DFT results

LaRhBN (#129), substitutional Gd on the La site (Gd$_{La}$), site fraction 1/8
functional: PBEsol
unit cell dimension a: 3.822 Å
lattice parameter c: 7.439 Å
average bond length at the dopant site (13 nearest neighbors): 2.877 Å
atomic volume change ΔΩ/Ω$_0$: -0.965 %